DFT results

* PtNiGeSi (Pmn21), (100) surface, 3.6 Å film: r²SCAN workfunction 5.0 eV
* CaMnSi (P4/nmm), (100) slab, 9.8 Å film: LDA workfunction 3.6 eV
* Hf2TiN3 (P-3m1), (10-10) slab, 8.1 Å film: PBE workfunction 4.0 eV
* PtTe2, (10-10) film, about 10 Å thick, with Se for the outermost Te: PBE workfunction 5.2 eV
* orthorhombic NiGe, (001) slab, 11.7 Å film: PBEsol workfunction 4.5 eV
* rocksalt LaAs, (001) slab, 9.2 Å film: PBEsol workfunction 3.7 eV
* Cu2Al3 (P-3m1), (10-10) slab, 14.4 Å film: LDA workfunction 4.8 eV
* ThRhGa (P-62m), (10-10) slab, 12.3 Å film: r²SCAN workfunction 2.9 eV
* Fe2Ni (Cmme), (110) slab, 3.5 Å film: LDA (remark: doubtful: the cell's symmetry or starting geometry may have kept it from a lower structure) workfunction 4.4 eV
* ZrTi2N3 (P-3m1), (10-10) slab, 5.3 Å film: r²SCAN workfunction 4.1 eV
* ordered W0.5Mo0.5Si2 (C2/m), (100) slab, 11.7 Å film: PBE workfunction 4.6 eV
* Ge5SiAsP5, S at the P position (site 2 of 5) in a sheet, 10% S: PBE (remark: doubtful) workfunction 4.2 eV
* FeMoAs2 (Pmn21), (100) surface, 10.0 Å film: r²SCAN workfunction 4.5 eV
* IrPd2NiGe2 (P-4m2), (001) slab, 6.4 Å film: PBE workfunction 4.6 eV
* ordered Zr0.5Ti0.5Si (Pmn2_1), (010) slab, 6.8 Å film: PBE workfunction 2.7 eV
* NiO (Fm-3m), (001) surface, 8.4 Å film: RPBE (remark: not the ground state) workfunction 4.0 eV; vs observed: NiO (Fm-3m): work function = 6.3 eV (photoemission spectroscopy)